formula  case  theory  remark  result
interstitial F in amorphous InGaZnO4 of low density (4.75 g/cm³)  charge -1, as a fluoride ion, with F bonded to Zn at 1.94 Å, Zn at 2.05 Å  r2SCAN meta-GGA  a learned potential made the glass  highest harmonic frequency from a partial Hessian of the defect atoms only 374 cm⁻¹; Bader effective charge of that F -0.78 e
α-quartz SiO$_{2}$  complex of a F-on-O substitution and an Al-on-Si substitution, charge +1, spin 1/2, about C1 symmetry, nucleus: O with 2 Si at 1.60 to 1.62 Å, 5.03 Å from the atom with the most spin  r²SCAN on HSE06 geometries  HSE06, which gave the structure, may spread the hole too far; in a test radical the isotropic part was over 25% off the all-electron value  ¹⁷O isotropic hyperfine coupling constant -5.43 MHz; axial component of the ¹⁷O hyperfine tensor, (A∥ − A$_{iso}$)/2 -4.23 MHz
reaction Ru(EtCp)(dmpd)* → Ru(CH3C(CH)CHC(CH2)CH3)(EtCp)* + H* on Ru(0001) precovered with 10.1 H per nm²  1.59 nm² cell, dmpd: 2,4-dimethylpentadienyl  rev-vdW-DF2  this method missed its lab check on clean surfaces' barriers; the search may have missed a lower arrangement of the layer  energy barrier for the surface reaction from the adsorbed initial state 0.65 eV; transition-state destabilisation relative to the clean surface, both energies referenced to the gas (positive = less stable) 0.46 eV
bare Si(100) in the p(2×2) buckled-dimer reconstruction  C atom (bonded to H and 2 C, and to Si of the surface; one of 2 alike) of intact adsorbed aniline, coverage 0.85 per nm²  HSE06 ΔSCF on r²SCAN+rVV10 geometries  -  C 1s XPS binding energy referred to the vacuum level of the surface before adsorption and calibrated to a single measured peak 289.79 eV
Mo(C$_{2}$H$_{4}$)F$_{5}$* fragmentation step giving MoF$_{5}$* + C$_{2}$H$_{4}$* on an Mo(110) slab  -  harmonic transition-state theory on optB88-vdW//rev-vdW-DF2  the same calculation in rev-vdW-DF2 missed its lab check on barriers  base-10 logarithm of the forward reaction rate constant in s⁻¹ at 200 °C 12.2; base-10 logarithm of the forward reaction rate constant in s⁻¹ at 300 °C 12.3; base-10 logarithm of the forward reaction rate constant in s⁻¹ at 400 °C 12.4; log10 of the reverse rate constant in s⁻¹ at 300 °C, per site at unit coverages -0.2
XeF$_{2}$ adsorbed on the fluorinated α-Al$_{2}$O$_{3}$(0001) surface with a bridging F density of 15.3 nm⁻²  coverage 0.73 per nm², intact  r²SCAN+rVV10  -  surface deformation energy 0.01 eV; deformation energy of the adsorbate 0.00 eV; interaction energy between the distorted adsorbate and distorted surface -0.28 eV; change in nonlocal dispersion energy on adsorption -0.18 eV; ZPE change on adsorption 0.01 eV; maximum harmonic frequency of the adsorbate 540 cm⁻¹